When an O atom (in C4H13N2OTi; bonded to H and Ti; accepting an H bond from O) of the adsorbed product of the step O-Ti(NMe2)3* + H2O → O-Ti(NMe2)2(OH)* + HNMe2 (earlier: Ti(NMe2)4 binds at O-H and loses NMe2 as HNMe2) on hydroxyl-terminated hexagonal La2O3(0001) with a surface OH density of 10.0 nm⁻² (surface concentration Γ = 0.83 nm⁻²) is calculated with r²SCAN ΔSCF on r²SCAN+rVV10 geometries (remark: not checked against measurements; one of several forms of this termination; the surface is metastable, as it has a lower form; the product may have lower forms), the initial-state contribution to the O 1s core-level shift relative to O bonded to 2 H in gas-phase H2O is -1.71 eV.
We ran r²SCAN ΔSCF on r²SCAN+rVV10 geometries on an O atom (in C10H10LaO3; bonded to O and C; one of 2 alike) of the adsorbed product of the step O-La(C5H5)2* + O3 → O-La(C5H5)(C5H5O3)* (earlier: LaCp3 binds at O-H and loses Cp as CpH) on α-cristobalite SiO2(101) surface with 4.9 single silanol groups per nm² (surface concentration Γ = 0.61 nm⁻²) (remark: not checked against measurements; the product may have lower forms) and found that its O 1s BE shift due to initial-state effects (reference: O attached to one O in an isolated O3 molecule) is -1.48 eV.